First-principles data

BaHgGeSe4 (Ama2) | r2SCAN+rVV10 and r2SCAN | elastic stiffness C44 22.1 GPa | elastic stiffness C55 11.2 GPa | elastic stiffness C66 11.2 GPa
Ag2MgSiSe3S (Cm, no. 8) | r²SCAN | elastic stiffness C46 -0.1 GPa
Zr2TiSnO8 (P2, no. 3) | r²SCAN | elastic stiffness C46 -2.8 GPa
NbOI3 (C2, no. 5) | r2SCAN+rVV10 and r2SCAN | elastic stiffness C46 0.5 GPa
In3PS3 (Pmn21) | r2SCAN+rVV10 and r2SCAN | elastic stiffness C44 18.0 GPa | elastic stiffness C55 25.2 GPa | elastic stiffness C66 4.3 GPa
CuAsO2 (C2, no. 5) | r²SCAN | elastic stiffness C46 -8.9 GPa
CaInVF6 (P312, no. 149) | r2SCAN+U and HSE06 | elastic stiffness C11 65.8 GPa | elastic stiffness C12 47.3 GPa | elastic stiffness C13 23.2 GPa | elastic stiffness C33 27.2 GPa | elastic stiffness C44 9.6 GPa | elastic stiffness C15 3.1 GPa
AgInTe2 (Pna21, no. 33) | r2SCAN+rVV10 and r2SCAN | elastic stiffness C11 62.1 GPa | elastic stiffness C12 37.6 GPa | elastic stiffness C13 30.8 GPa | elastic stiffness C22 61.2 GPa | elastic stiffness C23 31.1 GPa | elastic stiffness C33 75.7 GPa
LiBF4 (P3121) | r²SCAN | elastic stiffness C11 16.6 GPa | elastic stiffness C12 6.1 GPa | elastic stiffness C13 7.3 GPa | elastic stiffness C33 27.9 GPa | elastic stiffness C44 7.2 GPa | elastic stiffness C14 1.4 GPa
defect chalcopyrite CdGa2Te4 (I-4) | r2SCAN+rVV10 and r2SCAN | elastic stiffness C11 48.6 GPa | elastic stiffness C12 20.9 GPa | elastic stiffness C13 28.3 GPa | elastic stiffness C33 49.3 GPa | elastic stiffness C44 27.0 GPa | elastic stiffness C66 22.5 GPa
NaVO2F2 (P21, no. 4) | r²SCAN | elastic stiffness C46 1.4 GPa
SrBi3CuS6 (Pmc21, no. 26) | r²SCAN | elastic stiffness C44 25.0 GPa | elastic stiffness C55 15.1 GPa | elastic stiffness C66 29.6 GPa
Ga2Se2S (Cc) | r²SCAN | elastic stiffness C44 22.5 GPa | elastic stiffness C55 21.4 GPa | elastic stiffness C66 22.6 GPa | elastic stiffness C15 -3.9 GPa | elastic stiffness C25 0.1 GPa | elastic stiffness C35 -5.6 GPa
AgCdInS3 (Cm, no. 8) | r2SCAN+rVV10 and r2SCAN | elastic stiffness C44 17.3 GPa | elastic stiffness C55 15.1 GPa | elastic stiffness C66 9.2 GPa | elastic stiffness C15 -2.1 GPa | elastic stiffness C25 -5.4 GPa | elastic stiffness C35 6.9 GPa
K3B6O10Br (R3m, no. 160) | r²SCAN | elastic stiffness C11 133 GPa | elastic stiffness C12 27.9 GPa | elastic stiffness C13 41.2 GPa | elastic stiffness C33 62.4 GPa | elastic stiffness C44 43.1 GPa | elastic stiffness C14 19.5 GPa
AgPdF6 (Cc, no. 9) | r2SCAN and HSE06 | elastic stiffness C46 -5.7 GPa